Calculated properties

Within PBEsol on rescaled r2SCAN geometries, an unsupported 0.62-nm-thick nanosheet with (110) faces, made of cobalt monosilicide (space group P2<sub>1</sub>3) (12 layers, Si on both surfaces, cut plane 0.58 Å above the next Co/Si layer, 3.7 N per nm² as an ordered adlayer on the top surface) (remark: not checked against measurements) is found to have a nitrogen adsorption energy ΔE<sub>ads</sub> per adatom (referenced to ½ N<sub>2</sub>, negative if favorable, without zero-point correction) of -0.09 eV. Within RPBE on rescaled r2SCAN geometries, an unsupported 1.07-nm-thick nanosheet with (100) faces, made of copper (space group Fm-3m) (6 layers of atoms, upper face decorated with ordered nitrogen adatoms at an areal density of 7.8 nm⁻²) (remark: not checked against measurements) is found to have a nitrogen adsorption energy ΔE<sub>ads</sub> per adatom (referenced to ½ N<sub>2</sub>, negative if favorable, without zero-point correction) of 0.58 eV. Within RPBE on rescaled r2SCAN geometries, an unsupported 0.65-nm-thick nanosheet with (11-20) faces, made of molybdenum monophosphide (space group P-6m2) (4 layers of atoms, upper face decorated with ordered nitrogen adatoms at an areal density of 5.6 nm⁻²) (remark: not checked against measurements) is found to have a nitrogen adsorption energy ΔE<sub>ads</sub> per adatom (referenced to ½ N<sub>2</sub>, negative if favorable, without zero-point correction) of -0.11 eV.